Computed values

Calculations on V_O near the a-SiO₂/a-InGaZnO₄ interface (at a depth of 1.2 Å in amorphous InGaZnO₄ from interface 2, 3-fold coordinated by In) with HSE06 (remark: one site in one model; shallow levels aren't counted; includes a wider rearrangement of the stack; a lower structure may be missing) yield an energetically favored charge state with the Fermi level at the top of the valence band of amorphous InGaZnO₄ of 2 e and a stable charge q with the Fermi energy at the amorphous InGaZnO₄ conduction-band edge of 0.00 e.